Simulation summary

A neutral Co vacancy in CoBi3 in P21/c (Co-rich) was studied in r2SCAN+rVV10, where its E_f (unrelaxed) equals 0.04 eV and its total moment difference (final − initial) equals 0.5 Bohr magnetons. A neutral missing sulfur atom in chalcopyrite CuGaS2 (S-rich chemical potentials) was studied in DFT-r2SCAN, where its E_f (unrelaxed) equals 3.95 eV and its total moment difference (final − initial) equals 0.0 Bohr magnetons. A neutral missing copper atom in Ca1 Cu2 O3 in No. 59 (Cu-rich chemical potentials) was studied in DFT-r2SCAN, where its E_f (unrelaxed) equals 3.35 eV and its total moment difference (final − initial) equals 1 Bohr magnetons. A neutral missing cerium atom in Ce3 In1 in No. 221 (Ce-rich chemical potentials) was studied in DFT-r2SCAN, where its E_f (unrelaxed) equals 1.80 eV and its total moment difference (final − initial) equals -2.5 Bohr magnetons. A neutral missing manganese atom in zeta-Mn2N in No. 60 (Mn-rich chemical potentials) was studied in DFT-r2SCAN, where its E_f (unrelaxed) equals 1.59 eV and its total moment difference (final − initial) equals 4.2 Bohr magnetons. Within DFT-r2SCAN, a neutral missing phosphorus atom in beta-quartz-type AlPO4 (P-rich chemical potentials) is found to have an E_f (unrelaxed) of 18.42 eV and a total moment difference (final − initial) of 1 Bohr magnetons. A neutral missing phosphorus atom in alphaII-VO(PO4) (P-rich chemical potentials) was studied in r2SCAN+rVV10, where its E_f (unrelaxed) equals 16.28 eV and its total moment difference (final − initial) equals 1 Bohr magnetons. A neutral Pd vacancy in HfRhPdAu in Pmmm (Pd-rich) was studied in DFT-r2SCAN, where its E_f (unrelaxed) equals 2.23 eV and its total moment difference (final − initial) equals 0.0 Bohr magnetons. A neutral missing rhodium atom in La2 Rh7 in No. 166 (Rh-rich chemical potential, lattice site 6c, frac. coords. [0, 0, 0.11]) was studied in DFT-r2SCAN, where its E_f (unrelaxed) equals 1.03 eV and its total moment difference (final − initial) equals 0.0 Bohr magnetons. Within DFT-r2SCAN, a neutral missing calcium atom in As1 Ca1 Pt1 in No. 109 (4a site (0, 0, 0.17), Ca-rich conditions) is found to have an E_f (unrelaxed) of 4.22 eV and a total moment difference (final − initial) of 0.0 Bohr magnetons. A neutral missing tin atom in Ba5 Sn3 in No. 140 (8h site at (0.39, 0.89, 0), Sn-rich conditions) was studied in DFT-r2SCAN, where its E_f (unrelaxed) equals 2.42 eV. Within r2SCAN+rVV10, a neutral P vacancy in In4AsP3 in Amm2 (site 4d at 0 0.25 0.62, P-rich) is found to have an E_f (unrelaxed) of 3.14 eV.